Task: estimate the rSCAN result for orthorhombic In<sub>8</sub>AgAu in No. 21 (remark: doubtful: it includes the strain energy of another functional's geometry).
Answer: formation energy -0.07 eV atom⁻¹

Experiment gives CdF2 (Fm-3m) a band gap of 8.0 eV (approximate).
Task: estimate the PBEsol result for tetragonal cadmium fluoride (CdF<sub>2</sub>) in No. 136 (remark: doubtful).
Answer: calculated bandgap energy 2.71 eV

Task: estimate the PBEsol result for trigonal ordered Cd<sub>0.5</sub>Zn<sub>0.5</sub>O in No. 156 (remark: doubtful: it includes the strain energy of another functional's geometry).
Answer: formation energy -1.17 eV atom⁻¹

Task: estimate the PBE result for rhombohedral LuRbF<sub>4</sub> in No. 166 (remark: doubtful; without LO-TO splitting).
Answer: ω<sub>max</sub>(Γ) 453 cm⁻¹

Q: What does GFN1-xTB (tight binding) give for rhombohedral SnSi<sub>6</sub>Ge<sub>7</sub> in No. 146?
A: The electron effective mass m* is 0.33 m_e.

Experiment gives BaS (phase not stated) a smallest direct gap of 3.94 eV (2 K, at X).
Q: What does HSE03 give for BaS in P63/mmc (started as wurtzite)?
A: The calculated lowest direct bandgap is 3.340 eV.

Q: What does r²SCAN give for monoclinic SnPdCu<sub>2</sub> in No. 11 (biaxial ε<sub>∥</sub> = +1%, (001) plane)?
A: The N(E) within ~0.2 eV of E<sub>F</sub> is 0.337 states/eV per atom, the energy difference ΔE with respect to the unstrained lattice is 1.408 meV atom⁻¹ and the mean in-plane stress σ<sub>∥</sub> (positive = tensile) is 1.632 GPa.

Task: estimate the SevenNet-0 (machine-learned potential) result for Sc2Mo4Al3C3 in Cmcm (-1.6% biaxial strain in the (001) plane).
Answer: cell volume per atom 14.2 Å³ per atom

Task: estimate the PBE result for Mg2TiSiO6 in R3 (at 3 GPa).
Answer: lattice parameter along the a axis 4.939 Å, unit cell dimension c 13.60 Å, crystal density 3.823 g/cm3, mean NN distance 1.864 Å, min. Ti–1NN distance 1.893 Å and largest Ti–ligand distance in the first coordination shell 2.061 Å

Q: What does AM05 give for SnSi3O8 in Cmmm?
A: The calculated bandgap energy is 3.52 eV.

Q: What does r2SCAN+rVV10 give for rhombohedral NiMnC<sub>2</sub>O<sub>6</sub> in No. 148 (remark: doubtful)?
A: The harmonic mean of the directional hole effective masses is 4.910 m_e.

Q: What does PET-MAD-S 1.6+D3(BJ) (machine-learned potential) give for trigonal ordered CdSe<sub>0.5</sub>Te<sub>0.5</sub> in No. 156?
A: The formation energy is -0.62 eV atom⁻¹.